Calculated properties

- MnZrO3 (R-3): r2SCAN+U volume 12.3 Å³/atom
- LaMoO3 (Pnma), temperature: 300: r2SCAN+U share of the heat-carrying phonons' scattering that is by four-phonon collisions at 300 K by the Boltzmann equation in r2SCAN+U 8.0 %, free path beyond which half of the heat is carried at 300 K by the Boltzmann equation in r2SCAN+U 44.5 nm